Q: What does TASK give for O_N at a two-Si-backed N dangling-bond site near the interface of Si3N4 with the polar faces of Al0.25Ga0.75N (Al0.25Ga0.75N(000-1)/a-Si3N4, N face, interface 2, distance 1.8 Å into a-Si3N4) (remark: one site in one model; shallow levels aren't counted; the defect moves or rebonds away from this site)?
A: The stable defect charge at EF − EV = 0, with EV that of Al0.25Ga0.75N is 0.00 e and the stable charge state for the Fermi level at the Al0.25Ga0.75N conduction band minimum is -2 e.

Q: What does r2SCAN give for a vacant Al site near the interface of SiO2 on both polar faces of Al0.25Ga0.75N (d = 3.1 Å from interface 1 on the Al0.25Ga0.75N side, metal-polar Al0.25Ga0.75N (0001) contacting SiO2, 4×N coordination) (remark: one site in one model; shallow levels aren't counted; the defect moves or rebonds away from this site; includes a wider rearrangement of the stack)?
A: The stable defect charge at EF − EV = 0, with EV that of Al0.25Ga0.75N is 3 e and the stable charge state for the Fermi level at the Al0.25Ga0.75N conduction band minimum is -3 e.